Computed values

Within r²SCAN with semicore states, an O atom (bonded to 1 Ga and 2 Zn at 1.82 to 1.95 Å) (the higher in coupling of 2 such) in amorphous oxide of Ga and Zn in the atomic ratio 1:1 (sample 6, generated by quenching, no defect introduced) (remark: such values missed their lab check; a learned potential made the glass) is found to have a ¹⁷O quadrupole coupling constant (C_Q) of 5.89 MHz. Within r²SCAN, an O atom (bonded to 1 In and 2 Ga; 3.34 Å from the defect) at interstitial H (charge -1; as a hydroxyl; nearest metals Ga at 2.6 Å, Ga at 2.6 Å, Ga at 2.8 Å, Ga at 2.8 Å and In at 3.0 Å) in amorphous oxide of In and Ga in the atomic ratio 1:5 (remark: such values missed their lab check; a learned potential made the glass; the structure isn't a minimum in HSE06; metals trap two of the electrons, and in HSE06 such forms are almost never as stable as charge +1; includes a lasting rearrangement of the glass) is found to have a ¹⁷O quadrupole coupling constant (C_Q) of 4.77 MHz and a quadrupole asymmetry parameter η of 0.26.